{"formula": "Cu3ZnAl2", "sg": "Imma", "case": "neutral Zn-on-Cu antisite (14-fold site), 24-atom cell", "xc": "HSE03", "average DOS within approximately ±0.4 eV of the Fermi level [states/eV per atom]": 0.170}
{"formula": "Al2 Fe2 Pt1 Rh1 Ti2", "sg": "P-4m2", "case": "Sn_Al defect, 1 out of 8", "xc": "r2SCAN", "average DOS within approximately ±0.4 eV of the Fermi level [states/eV per atom]": 0.413, "spin polarisation near the Fermi level [%]": 46.75, "total magnetization of the cell [μB]": 5.028, "maximum spin magnetic moment on a single atom [μB]": 1.486}
{"formula": "BaPdSb2", "sg": "P21/m", "case": "neutral Ba vacancy, 32-atom cell", "xc": "r²SCAN+SOC", "average DOS within approximately ±0.4 eV of the Fermi level [states/eV per atom]": 0.393}
{"formula": "Ta-W-Ru compound Ta2WRu", "sg": "Fm-3m", "xc": "PBEsol", "remark": "doubtful", "average DOS within approximately ±0.4 eV of the Fermi level [states/eV per atom]": 0.466}
{"formula": "lanthanum rhodium platinum boride (LaRh2PtB)", "sg": "P2/m", "case": "Hf_La defect, 1 out of 6", "xc": "PBEsol", "average DOS within approximately ±0.4 eV of the Fermi level [states/eV per atom]": 0.313}
{"formula": "Ti-In-Sn compound TiInSn", "sg": "P21/m", "xc": "r2SCAN", "average DOS within approximately ±0.4 eV of the Fermi level [states/eV per atom]": 0.533}
{"formula": "CsCl-type RhIn", "sg": "Pm-3m", "case": "Ge_In defect, 1 out of 16", "xc": "r2SCAN", "average DOS within approximately ±0.4 eV of the Fermi level [states/eV per atom]": 0.520}
{"formula": "C1 O1 Zr4", "sg": "Pnc2", "case": "V_Zr^× defect (next to 1 C and 2 O), supercell size: 24 atoms", "xc": "r2SCAN", "average DOS within approximately ±0.4 eV of the Fermi level [states/eV per atom]": 0.670}
{"formula": "Co1 Ge2 Ni3 Si2", "sg": "Amm2", "case": "H_i^× defect, supercell size: 32 atoms", "xc": "LDA", "average DOS within approximately ±0.4 eV of the Fermi level [states/eV per atom]": 0.246}
{"formula": "CaCu2O3", "sg": "Pmmn", "case": "Cl substituting for O (4-fold site), 1 in 24", "xc": "HSE06", "remark": "doubtful: the cells may differ in a second way, such as a distortion that only some of them made, so their differences needn't come from the stated change", "average DOS within approximately ±0.4 eV of the Fermi level [states/eV per atom]": 0.135}
{"formula": "Ti2ZnN", "sg": "P63/mmc", "case": "Hf substituting for Ti, 1 in 16", "xc": "BEEF-vdW", "average DOS within approximately ±0.4 eV of the Fermi level [states/eV per atom]": 0.555}
{"formula": "C7 Ge1 Si6 Sn2", "sg": "Cm", "case": "N_C defect (site 2 of 7), 1 out of 14", "xc": "r2SCAN", "average DOS within approximately ±0.4 eV of the Fermi level [states/eV per atom]": 0.114}